First-principles data

## gas-phase reaction Ge(iPr)4 → GeH(iPr)3 + propene
CCSD(T)//PBE0-D3(BJ) results
remark: not checked against measurements
activation enthalpy at 298 K (one step): 383.6 kJ/mol

## osmium (P6_3/mmc, hexagonal), unsupported (0001) film with a thickness of 1.73 nm, made, thickness of 8 atomic planes
PBEsol on rescaled r2SCAN geometries results
density of states at the Fermi level: 0.785 states/(eV atom)

## isolated slab with 6 metal-atom layers built from bulk P42/nmc ZrO2 in the (101) orientation, Gd one cation layer below the outermost, 2 Gd-for-Zr substitution and 1 missing O per 45 Å² cell, nothing adsorbed, axes of the 3.6 × 3.6 × 5.2 Å cell
r2SCAN+rVV10 results
remark: not checked against measurements
mean effective coordination number of Gd: 7.65
mean bond length of Gd: 2.342 Å
mean Bader charge of Gd: 2.13 e
shortest distance from Gd to Gd: 3.62 Å
shortest distance from Gd to O vacancy: 4.04 Å
mean change in the bond vectors far from the dopants: 0.03 Å

## AlMe2(OiPr) adsorbed on TiN(111), with a full layer of O in the places of the next N, coverage 1.08 per nm², intact
r2SCAN+rVV10 results
remark: not checked against measurements; an idealized termination; counts from the monomer, though the vapour can be largely dimers; a bond of the surface opens
adsorption energy (negative if bound): -2.19 eV

## the gas-phase dissociative electron attachment e⁻ + Ni(MeCp)(OH) → Ni(MeCp)⁻ + OH
PBE0-D3(BJ)//ωB97X-D3(BJ) results
remark: not checked against measurements; a ground state's spin is unsure
thermochemical threshold energy at 0 K: 3.35 eV

## N on O's site in amorphous Ga2O3, at an O site originally bonded to Ga at 1.90 Å, Ga at 1.90 Å, Ga at 1.98 Å
r²SCAN results
remark: a learned potential made the glass; not checked against measurements, and a related check on crystals missed; one site in one model
transition level above valence band (+1/-1): 0.73 eV

## perovskite NaTaO3, (001) film at -3% biaxial strain, space group Pna21, pseudocubic axes a ≤ b, single domain at 0 K and fixed strain
r2SCAN+rVV10 with PBEsol's Born charges and ε∞ results
remark: this method missed its lab check; the cell is polar, so this may be a frozen ferroelectric's response; the soft mode is very sensitive to the pseudopotentials
mean static permittivity: 90.0
static permittivity normal to the film: 171
static permittivity along a: 49.5
static permittivity along b: 49.5
static permittivity along c: 171

## zirconium silicate (I4_1/amd, tetragonal), point defect La_{Zr}, minimum-energy configuration at every charge state
DD-r2SCAN results
remark: not checked against measurements
lowest principal value of the elastic dipole (positive if it expands the crystal) (charge -1, Fermi level at the valence band top): 25.8 eV
middle principal value of the elastic dipole (positive if it expands the crystal) (charge -1, Fermi level at the valence band top): 25.8 eV
highest principal value of the elastic dipole (positive if it expands the crystal) (charge -1, Fermi level at the valence band top): 27.5 eV